| Crystal | Symmetry | Case | Theory | Remark | Result |
|---|---|---|---|---|---|
| bare (110)-oriented NiAl surface | - | ordered monolayer of the phosphonic acid C12H27O3P (R-PO(OH)2 → RPO3H* + ½ H2, R = dodecyl), 4.33 molecules/nm², 1 per cell | BEEF-vdW on rev-vdW-DF2 geometries | this kind of calculation missed its lab check; such changes were mostly too negative | change in work function on coating -1.86 eV |
| ZnTe | F-43m | Sb on Te's site, charge -1 | HSE06 | - | on-site force constant of Sb (in any direction) 10.3 eV/Å² |
| amorphous indium gallium zinc oxide with an atomic ratio of In:Ga:Zn = 1:3:6 | - | O atom (bonded to 1 Ga and 3 Zn; 2.74 Å from the defect) at an O vacancy with one H 2.9 Å away (charge -1; as H on metal; the missing O was bonded to 1 Ga and 2 Zn; the metals nearest to the vacant site are Ga at 1.5 Å, Zn at 1.7 Å, Zn at 1.8 Å, Zn at 2.7 Å and Ga at 3.3 Å) | r²SCAN | not checked against measurements; a learned potential made the glass; metals trap two of the electrons, and in HSE06 such forms are almost never as stable as charge +1; without the cell's charged background, about 0.2 eV higher per unit of positive charge; with the core hole its sign may differ | initial-state O 1s binding-energy shift (relative to its element's mean in the defect-free film) 0.09 eV; initial-state O 1s binding-energy shift (relative to the same atom without the defect) -0.08 eV |
| HfZrO4 | Pc | Sr on Hf's site next to Ta on Hf's site, an ordered alloy, in its lowest form at each charge | HSE06 | the supercell may bias an open shell's anisotropy; its two charges lie on unlike sites or axes; not checked against measurements | transition level above the valence band top at a hydrostatic volume change of -1.5% (-1/-2) 5.104 eV; transition level above the valence band top at a hydrostatic volume change of +1.5% (-1/-2) 4.996 eV; transition level above the valence band top at -2% biaxial strain in the (001) plane (-1/-2) 5.110 eV; transition level above the valence band top at +2% biaxial strain in the (001) plane (-1/-2) 5.005 eV; transition level above the valence band top at -1% strain under uniaxial stress along [100] (-1/-2) 5.026 eV; transition level above the valence band top at +1% strain under uniaxial stress along [100] (-1/-2) 5.064 eV |
| gas-phase ion-pair formation e⁻ + Nb(SiMe3)Cl4 → Nb(SiMe3)Cl3⁺ + Cl⁻ + e⁻ | - | - | B2GP-PLYP-D3(BJ)//ωB97X-D3(BJ) | not checked against measurements; a ground state's spin is unsure | thermochemical threshold energy at 0 K 6.99 eV |
| amorphous In-Ga-Zn oxide (In:Ga:Zn = 2:1:1) | - | Ga atom (bonded to 4 O; 3.85 Å from the defect) at an O vacancy holding one H (charge +1; as H on metal; the missing O was bonded to 3 In; nearest metals In at 1.9 Å, In at 2.1 Å, In at 2.3 Å, In at 3.1 Å and Ga at 3.3 Å) | r²SCAN | not checked against measurements; a learned potential made the glass; without the cell's charged background, about 0.2 eV higher per unit of positive charge; with the core hole its sign may differ | initial-state Ga 1s binding-energy shift (relative to its element's mean in the defect-free film) -0.04 eV; initial-state Ga 1s binding-energy shift (relative to the same atom without the defect) 0.07 eV |
| β-Si3N4(0001) with 6.0 NH2 and 6.0 NH per nm² | - | etch step (*N)2(*NH)SiCl + HCl(g) + H2O(g) → (*N)(*NH)SiCl2 + *NH + H2O(g) (HCl breaking the Si-N back bond (to *N), with H2O as the proton's relay), 1.50 nm² cell | HSE06-D3(BJ)//r2SCAN+rVV10 with a ωB97M-V cluster correction | r2SCAN+rVV10 missed its lab check on barriers; a higher saddle may lie on the way | transition-state energy (relative to the separated reactants) 1.56 eV; reverse barrier (from an intermediate) 0.39 eV |
| C_Si substitutional defect at the coincidence-site interface of tetragonal-phase MoSi2(110) and Ta-terminated WC-structured TaN(0001) | - | 0.71 nm² of interface per solute atom, surface cell ratio 4:9, relative rotation 0.1°, residual TaN strain 2.8% / 2.5% | r²SCAN | not checked against measurements; an idealized interface, with no sites tried inside the TaN; the host has moments that may be an artifact; the conductor would break within itself first | free-surface segregation energy from a substitutional site in bulk MoSi2 (negative if bound) (solute on the TaN fracture surface) -3.59 eV |
| bare Mo(110) | - | band of the wag of H bonded to Mo and Si (one mode per cell) at the reacting site before the step SiH2* → SiH* + H* (earlier: SiH4 dissociates at its bond to H, then the fragment gives H to the face), 1.1 nm² cell | r2SCAN+rVV10 | such values missed their lab check in r2SCAN+rVV10 | harmonic wavenumber 302 cm-1; harmonic wavenumber with D in place of H 226 cm-1 |
| the sublimation Ti2(C7H17N2O)4O2(s) → Ti2(C7H17N2O)4O2(g) (C7H17N2O has SMILES CN(C)CC([O-])CN(C)C) | - | molecular crystal, space group C2/c, 2 formula units per primitive cell, an ordered model of a disordered crystal | r2SCAN-D4//rev-vdW-DF2 | the same calculation in rev-vdW-DF2 missed its lab check on differences between like compounds | static sublimation energy (no vibrations) 173.2 kJ/mol; sublimation enthalpy at 298 K (estimated as the static energy minus 2RT) 168.2 kJ/mol; D4 dispersion part of the static sublimation energy 118.3 kJ/mol |
| initially clean anatase TiO2(001) after substitution of 7.0 O atoms per nm², each by 2 Br | - | reaction O(surface) + 2 HBr(g) → 2 Br(surface) + H2O(g), 1.28 nm² slab cell | HSE06//r2SCAN+rVV10 | not checked against measurements; a rebuilt layer, which a real surface needn't reach; the starting surface has a lower form | mean reaction energy (from zero up to this coverage) -0.71 eV; mean reaction energy (from 5.5 per nm² up to this coverage) 0.52 eV |
| InF3(01-12) surface | - | ligand transfer F* + HCOOH → HCOO* + HF, which hands HCOO to a top In atom (originally bonded to 6 F), 1.17 nm² slab cell | HSE06-D3(BJ)//r2SCAN+rVV10 | not checked against measurements | adsorption energy before reaction (negative if bound) -1.13 eV; reaction energy (from the separated reactants to the adsorbed products, before desorption) -0.27 eV; reaction energy (from the separated reactants to the separated products, in the surface's lowest form found) -0.67 eV |
| SiCl3N(CH3)2 adsorbed on Si-terminated HfSi(210) (axes b < c < a) | - | - | r2SCAN+rVV10//rev-vdW-DF2 | the same calculation in rev-vdW-DF2 missed its lab check on binding energies | harmonic free energy of adsorption at 10 Pa (200 °C) 0.46 eV; harmonic free energy of adsorption at 10 Pa (300 °C) 0.75 eV; harmonic free energy of adsorption at 10 Pa (400 °C) 1.04 eV |
| Si3N4 on polar-face GaN | - | Ga atom (bonded to 3 N at 1.97 to 2.07 Å and 1 Ga at 2.76 Å; 1.8 Å from the defect's centre; 4.1 Å into the GaN from the interface at the N face (000-1) of GaN) at an N vacancy (charge -1; 3.3 Å into the GaN from the interface at the N face (000-1) of GaN) in a stack | HSE06 ΔSCF | atoms' shifts narrowly missed their lab check; one small model of the interface | core-level Ga 2p binding-energy shift (relative to the same atom without the defect) -0.73 eV |
| IrO2 | P42/mnm | Si_Ir defect, chemical potentials bounded by the elemental phases or spontaneous vacancy formation, competing compounds not considered | RPBE on r2SCAN geometries | not checked against measurements | solution energy (Ir-rich, Si from bulk Si) -4.22 eV; solution energy (O-rich, Si from bulk Si) -6.04 eV |
| parallel WGe2N4 bilayer with the top layer displaced halfway from AbBcBbA BcCaCcB to AbBcBbA CaAbAaC registry | - | stacking sequence read from the bottom up, capital letters denote anions | LDA | not checked against measurements | energy relative to AbBcBbA BcCaCcB stacking 14.29 meV per unit cell; interlayer spacing between the facing atomic planes 2.971 Å |
| hydroxylated bixbyite In2O3(111), with 3.4 bridging OH per nm² | - | etch step HBr(g) → Br (held as an anion, near the surface but with no covalent bond to it) + H (on 1 O) (HBr splitting its H-Br bond, starting over In and O), 1.78 nm² cell | r2SCAN+rVV10 | - | zero-point correction to the reaction energy (from the separated reactants to the product) 0.15 eV |
| pristine Ir(111) | - | band of the symmetric C-H stretch of CH3 bonded to Al and Ir (one mode per cell) at the reacting site before the step Cl* + AlMe2* → AlMe2Cl (earlier: AlMe2Cl monomer dissociates at its bond to Cl), 1.0 nm² per periodic cell | PBEsol | not checked against measurements | infrared intensity (per cell, field normal to the surface) 4.2 km/mol |
| initially clean Si(111)-(2×2) adatom–rest-atom surface after adsorption of 3.9 Br atoms per nm² | - | 1.53 nm² slab cell | r2SCAN+rVV10 | this method missed its lab check on level shifts | highest occupied level of the slab's upper half (relative to vacuum) -5.58 eV; lowest unoccupied level of the slab's upper half (relative to vacuum) -4.66 eV |
| single-layer GaSe-structured AlS atop a polar single layer of α-In2Se3-structured Ga2S3 | - | 1×1 on 1×1, polar layer strained to fit, P away from GaSe-type AlS on its sixfold side | HSE06 on r2SCAN+rVV10 geometries | not checked against measurements | calculated band gap 1.99 eV |
| antipolar orthorhombic (Pbca) HfO2 with La on 12.5% of the cation sites and compensating vacancies on 3.12% of the O sites | - | clamped to the polar phase's (111) plane at 0% biaxial strain, in its own lowest orientation, one quasi-random Hf28La4O62 cell | PBEsol | not checked against measurements | shortest edge of the pseudocubic cell 5.059 Å; middle edge of the pseudocubic cell 5.150 Å; longest edge of the pseudocubic cell 5.265 Å |
| Al(acac) adsorbed on Pt(111) | - | acac: acetylacetonate | r2SCAN+rVV10//rev-vdW-DF2 | the same calculation in rev-vdW-DF2 missed its lab check | formation energy (against Al(s), CH4(g), H2O(g) and H2(g)) 1.44 eV |
| a-GaZnO (Ga:Zn = 2:1) | - | O atom (bonded to 2 Ga and 1 Zn at 1.81 to 1.99 Å), melt-quench model no. 4, without defects | LAK on r2SCAN geometries | such values missed their lab check; a learned potential made the glass | quadrupole coupling C_Q of ¹⁷O 4.69 MHz |
| Ga substituting for one Ti atom in the first layer of the Ti(0001) surface | - | - | rev-vdW-DF2 | this method missed its lab check on pure metals; magnetic, but relaxed without spin; not fully relaxed | substitution energy (Ga taken from gaseous GaH3 minus 3/2 H2, Ti returned to solid Ti) -3.14 eV; segregation energy (from the like site 4.5 Å deep, negative if this site is favored) -0.42 eV |